Computed values

| Compound | Symmetry | System | Functional | Remark | Result |
|---|---|---|---|---|---|
| alpha-O | C2/m | at 4.5 GPa | sX-LDA | - | net moment 1.00 μB/atom |
| ordered In1.5Al0.5O3 | P-6m2 | - | rSCAN | doubtful | hole mass (harmonic mean over directions) 4.858 m_e |
| pseudobrookite-type Al2TiO5 | - | +0.75% biaxial strain in the (100) plane | DFT-r2SCAN | - | static permittivity 15.8 |
| LaIrZn | P-6m2 | - | DFT-PBEsol | - | lowest optical phonon at the zone centre (negative if imaginary) 69.41 cm⁻¹ |
| ScAuAg | I4mm | - | DFT (LDA) | - | density of states within about 0.2 eV of the Fermi level 0.362 states/eV per atom; mean Fermi velocity 5.486 10⁵ m/s |
| LaMgAg2In2 | P-3m1 | on the lattice of SrMgAg2In2 | DFT-r2SCAN | - | phonon-limited resistivity at 300 K 33.8 μΩ cm |
| ZrSc | Pmma | 1 + 1 superlattice | DFT-r2SCAN | - | phonon-limited resistivity at 300 K 78.6 μΩ cm |
| ordered Mg0.8Zn0.2O | I4/m | - | MACE-MPA-0 (machine-learned potential) | - | volume 9.7 Å³/atom |